{"formula": "beta-gallium(III) oxide", "sg": "C2/m", "case": "potassium replacing gallium, charge -1, spin 1/2, on the Ga site with 6 O at a mean 2.00 Å, about C1 symmetry, nucleus: Ga with 6 O at 1.95 to 2.08 Å, 2.08 Å from the atom with the most spin", "xc": "HSE06", "remark": "this charge is never the stable one", "⁶⁹Ga quadrupolar coupling constant CQ [MHz]": -19.1, "EFG asymmetry parameter η": 0.86, "N↑ − N↓ in the atom's Voronoi cell [electrons]": -0.005, "integrated s spin density inside the atomic PAW sphere [electrons]": -0.002, "site-projected net spin of p character (PAW sphere) [electrons]": -0.005}
{"formula": "wurtzite gallium nitride", "case": "defect pair of lithium replacing gallium and tin replacing gallium, charge 0, spin 1/2, about C1 symmetry, nucleus: Ga with 4 N at 1.94 to 1.95 Å, 3.51 Å from the atom with the most spin", "xc": "DD-PBE0 on HSE06 geometries", "⁶⁹Ga quadrupolar coupling constant CQ [MHz]": 1.19, "N↑ − N↓ in the atom's Voronoi cell [electrons]": -0.002}